First-principles data

TaBiPb2S6 (C2/m) by PBE -> volume 25.5 Å^3/atom
Ga3InO6 (R3), (0001) biaxial strain, ε∥ = +2%, ε⊥ = 0 by PBEsol -> ⟨dNN⟩ 1.982 angstrom, minimum first-shell coordination distance d_min of Ga 1.954 angstrom, maximum first-shell bond length around gallium 2.138 angstrom
TaMoSe2Te2 (P3m1) by PBE+D3(BJ) -> heat of formation -0.49 eV atom⁻¹
PtP2 (P-3m1) by LDA -> DOS near EF (about ±0.4 eV) 0.381 states/eV per atom